Computed values

r2SCAN run on amorphous ternary oxide containing indium and gallium in a mole ratio of 2 to 1, 14 non-hydroxyl O atoms (those within 4 Å of the defect) at interstitial H (charge +1; as a hydroxyl; nearest metals In at 2.3 Å, Ga at 2.4 Å, Ga at 2.7 Å, In at 3.0 Å and In at 3.2 Å) (remark: not checked against measurements; a learned potential made the glass; without the cell's charged background, about 0.2 eV higher per unit of positive charge) finished: mean initial-state O 1s core-level shift (CLS) in binding energy vs. the same atoms without the defect = 0.15 eV
r2SCAN run on amorphous In-Ga-Zn-O (In:Ga:Zn = 1:2:1), 12 O atoms (those within 4 Å of the defect) at interstitial H (charge -1; as H on metal; nearest metals Zn at 1.7 Å, Ga at 1.9 Å, Zn at 2.4 Å, Ga at 2.5 Å and In at 3.4 Å) (remark: not checked against measurements; a learned potential made the glass; usually not the lowest form at this charge; without the cell's charged background, about 0.2 eV higher per unit of positive charge) finished: mean initial-state O 1s core-level shift (CLS) in binding energy vs. the same atoms without the defect = -0.14 eV
r2SCAN run on amorphous Ga-Zn oxide (Ga:Zn = 1:2), 16 O atoms (those within 4 Å of the defect) at an O vacancy with one H 2.6 Å away (charge -1; as H on metal; the missing O was bonded to 4 Zn; the metals nearest to the vacant site are Zn at 1.5 Å, Zn at 1.6 Å, Zn at 1.8 Å, Zn at 2.1 Å and Zn at 3.5 Å) (remark: not checked against measurements; a learned potential made the glass; metals trap two of the electrons, and in HSE06 such forms are almost never as stable as charge +1; without the cell's charged background, about 0.2 eV higher per unit of positive charge) finished: mean initial-state O 1s core-level shift (CLS) in binding energy vs. the same atoms without the defect = -0.14 eV
r2SCAN run on amorphous In-Ga-Zn-O (In:Ga:Zn = 3:2:1), 11 O atoms (those within 4 Å of the defect) at an O vacancy (charge 0; the missing O was bonded to 1 In and 2 Ga; nearest metals Ga at 1.5 Å, In at 1.9 Å, Ga at 2.2 Å, Ga at 3.4 Å and Ga at 3.5 Å) (remark: not checked against measurements; a learned potential made the glass) finished: mean initial-state O 1s core-level shift (CLS) in binding energy vs. the same atoms without the defect = 0.01 eV
r2SCAN run on amorphous In-Ga-Zn oxide (In:Ga:Zn = 5:1:3), 11 O atoms (those within 4 Å of the defect) at an O vacancy (charge +2; the missing O was bonded to 3 In and 1 Zn; nearest metals Zn at 2.1 Å, In at 2.5 Å, In at 2.6 Å, In at 2.8 Å and Zn at 3.1 Å) (remark: not checked against measurements; a learned potential made the glass; includes a lasting rearrangement of the glass; without the cell's charged background, about 0.2 eV higher per unit of positive charge) finished: mean initial-state O 1s core-level shift (CLS) in binding energy vs. the same atoms without the defect = -0.12 eV
r2SCAN run on amorphous In-Ga-Zn-O (In:Ga:Zn = 2:1:3), 14 O atoms (those within 4 Å of the defect) at an O vacancy holding one H (charge +1; as H on metal; the missing O was bonded to 2 In and 2 Zn; nearest metals Zn at 2.0 Å, In at 2.1 Å, In at 2.4 Å, Zn at 2.5 Å and Zn at 3.5 Å) (remark: not checked against measurements; a learned potential made the glass; without the cell's charged background, about 0.2 eV higher per unit of positive charge) finished: mean initial-state O 1s core-level shift (CLS) in binding energy vs. the same atoms without the defect = 0.16 eV
r2SCAN run on amorphous InGaZnO₄, 19 O atoms (those within 4 Å of the defect) at an O vacancy with one H 4.1 Å away (charge -1; as H on metal; the missing O was bonded to 2 Ga and 1 Zn; the metals nearest to the vacant site are In at 2.0 Å, In at 2.1 Å, In at 2.4 Å, Ga at 2.8 Å and Ga at 3.5 Å) (remark: not checked against measurements; a learned potential made the glass; it may ionize in a larger cell; metals trap two of the electrons, and in HSE06 such forms are almost never as stable as charge +1; without the cell's charged background, about 0.2 eV higher per unit of positive charge) finished: mean initial-state O 1s core-level shift (CLS) in binding energy vs. the same atoms without the defect = -0.23 eV
r2SCAN run on amorphous In₂O₃, 10 non-hydroxyl O atoms (those within 4 Å of the defect) at interstitial H (charge +1; as a hydroxyl; nearest metals In at 2.5 Å, In at 2.6 Å, In at 2.7 Å, In at 2.8 Å and In at 3.0 Å) (remark: not checked against measurements; a learned potential made the glass; without the cell's charged background, about 0.2 eV higher per unit of positive charge) finished: mean initial-state O 1s core-level shift (CLS) in binding energy vs. the same atoms without the defect = 0.08 eV
r2SCAN run on amorphous In-Ga-Zn oxide (In:Ga:Zn = 1:1:4), 13 non-hydroxyl O atoms (those within 4 Å of the defect) at interstitial H (charge -1; as a hydroxyl; nearest metals Zn at 2.5 Å, Zn at 2.5 Å, Zn at 2.5 Å, Zn at 2.8 Å and Ga at 3.2 Å) (remark: not checked against measurements; a learned potential made the glass; it may ionize in a larger cell; metals trap two of the electrons, and in HSE06 such forms are almost never as stable as charge +1; without the cell's charged background, about 0.2 eV higher per unit of positive charge) finished: mean initial-state O 1s core-level shift (CLS) in binding energy vs. the same atoms without the defect = 0.02 eV
r2SCAN run on amorphous ternary oxide containing indium and zinc in a mole ratio of 1 to 1, 12 O atoms (those within 4 Å of the defect) at an O vacancy (charge 0; the missing O was bonded to 2 In and 2 Zn; nearest metals Zn at 1.7 Å, In at 1.8 Å, In at 2.1 Å, Zn at 2.3 Å and Zn at 3.0 Å) (remark: not checked against measurements; a learned potential made the glass) finished: mean initial-state O 1s core-level shift (CLS) in binding energy vs. the same atoms without the defect = 0.08 eV
r2SCAN run on amorphous In-Ga-Zn-O (In:Ga:Zn = 1:3:6), 13 non-hydroxyl O atoms (those within 4 Å of the defect) at interstitial H (charge -1; as a hydroxyl; nearest metals Ga at 2.3 Å, Zn at 2.3 Å, Zn at 2.6 Å, Zn at 2.7 Å and Zn at 2.8 Å) (remark: not checked against measurements; a learned potential made the glass; metals trap two of the electrons, and in HSE06 such forms are almost never as stable as charge +1; without the cell's charged background, about 0.2 eV higher per unit of positive charge) finished: mean initial-state O 1s core-level shift (CLS) in binding energy vs. the same atoms without the defect = -0.11 eV
r2SCAN run on amorphous In-Ga-Zn oxide (In:Ga:Zn = 2:3:1), 12 O atoms (those within 4 Å of the defect) at an O vacancy (charge +2; the missing O was bonded to 2 Ga and 1 Zn; nearest metals Zn at 2.2 Å, In at 2.5 Å, Ga at 2.7 Å, Ga at 3.0 Å and Zn at 3.2 Å) (remark: not checked against measurements; a learned potential made the glass; without the cell's charged background, about 0.2 eV higher per unit of positive charge) finished: mean initial-state O 1s core-level shift (CLS) in binding energy vs. the same atoms without the defect = 0.11 eV
r2SCAN run on amorphous In-Ga-Zn-O (In:Ga:Zn = 10:1:1), 9 O atoms (those within 4 Å of the defect) at interstitial H (charge -1; as H on metal; nearest metals In at 1.7 Å, In at 2.0 Å, In at 3.1 Å, In at 3.5 Å and Ga at 3.7 Å) (remark: not checked against measurements; a learned potential made the glass; usually not the lowest form at this charge; without the cell's charged background, about 0.2 eV higher per unit of positive charge) finished: mean initial-state O 1s core-level shift (CLS) in binding energy vs. the same atoms without the defect = -0.22 eV
r2SCAN run on amorphous ternary oxide containing indium and zinc in a mole ratio of 5 to 1, 16 O atoms (those within 4 Å of the defect) at an O vacancy with one H 2.8 Å away (charge -1; as H on metal; the missing O was bonded to 3 In; the metals nearest to the vacant site are In at 1.5 Å, In at 1.9 Å, In at 2.3 Å, In at 2.8 Å and In at 3.4 Å) (remark: not checked against measurements; a learned potential made the glass; metals trap two of the electrons, and in HSE06 such forms are almost never as stable as charge +1; without the cell's charged background, about 0.2 eV higher per unit of positive charge) finished: mean initial-state O 1s core-level shift (CLS) in binding energy vs. the same atoms without the defect = -0.04 eV